First-principles data

When Pt on Si's site in diamond cubic Si (Fd-3m) (net spin 0 μB at charge +2 and 1 μB at charge +1) is calculated with hybrid DFT (HSE06) (remark: such barriers missed their lab check, and real ones can be far lower), the Eb (Marcus), electron capture, q = +2 is 1.80 eV, the classical hole capture barrier at charge +1 from the configuration coordinate diagram is 0.02 eV and the ΔEb for h⁺ capture (Marcus), initial charge state +1 is 0.02 eV.